Calculations on La3Ag2Ga (P-3m1, trigonal) with r²SCAN yield a net magnetic moment of 0.1 μB per atom.